Calculated properties

With ωB97X-D3(BJ), we obtain for the transition state for the gas-phase protolysis reaction B(CH3)2(OCH3) + CH3OH → B(CH3)(OCH3)2 + CH4 (on the singlet surface) an incipient H–C bond distance of 1.41 angstrom and a Mayer bond order of the developing hydrogen–carbon bond of 0.41.
Calculations on the product complex of the gas-phase protolysis Rh(MeCp)(chd) + PH3 → Rh(PH2)(chd) + MeCpH (singlet; MeCpH: 1-methylcyclopentadiene, chd: 1,3-cyclohexadiene) with ωB97X-D3(BJ) yield a H–C distance (bond formed in the reaction) of 1.10 angstrom and a Mayer bond order of the H–C bond formed in the reaction of 0.94.
With ωB97X-D3(BJ), we obtain for the transition state for the gas-phase protolysis reaction Al(CH3)F2 + HF → AlF3 + CH4 (on the singlet surface) an incipient H–C bond distance of 1.60 angstrom and a Mayer bond order of the developing hydrogen–carbon bond of 0.28.
With ωB97X-D3(BJ), we obtain for the reactant complex of the gas-phase protolysis SiF(CH3)2(N(CH3)2) + HF → SiF2(CH3)(N(CH3)2) + CH4 (singlet) a H–C distance (bond formed in the reaction) of 3.15 angstrom and a Mayer bond order of the H–C bond formed in the reaction of 0.00.
With ωB97X-D3(BJ), we obtain for the transition state of the gas-phase protolysis Al(CH3)2Cl + (CH3)3CNH2 → Al((CH3)3CNH)(CH3)Cl + CH4 (singlet path) an incipient H–C bond distance of 1.41 angstrom and a Mayer bond order of the developing hydrogen–carbon bond of 0.46.
Calculations on the product complex of the gas-phase reaction CoCp2 + C6H5OH → Co(OC6H5)Cp + CpH (doublet; second reactant: a molecular model of a phenolic hydroxyl; surface modeled: an oxidised carbon mask, or a resist) with ωB97X-D3(BJ) yield a H–C distance (bond formed in the reaction) of 1.10 angstrom and a Mayer bond order of the H–C bond formed in the reaction of 0.92.
With ωB97X-D3(BJ), we obtain for the reactant complex of the gas-phase protolysis Cu(P(CH3)3)Cp + HCOOH → Cu(P(CH3)3)(HCOO) + CpH (total electron spin 0) a H–C distance (bond formed in the reaction) of 2.53 angstrom and a Mayer bond order of the H–C bond formed in the reaction of 0.05.
Calculations on the transition state of the gas-phase protolysis Rh(C2H4)2Cp + CH3SH → Rh(C2H4)2(CH3S) + CpH (singlet path) with ωB97X-D3(BJ) yield an incipient H–C bond distance of 1.35 angstrom and a Mayer bond order of the developing hydrogen–carbon bond of 0.47.
Calculations on the reactant adduct in the vapor-phase protolysis step Ta(CH3)3Cl2 + PH3 → Ta(CH3)2(PH2)Cl2 + CH4 (total electron spin 0) with ωB97X-D3(BJ) yield a H–C distance (bond formed in the reaction) of 2.95 angstrom and a Mayer bond order of the H–C bond formed in the reaction of 0.00.